Simulation summary

N12 predicts that the Ta-Mo-Ru-Au compound TaMoRu₂Au₂ in Amm2 (remark: doubtful: the cell and its end members may not have kept one structure) has an energy of mixing from TaRuAu and MoRuAu in the I4mm structure of 11.90 meV/atom.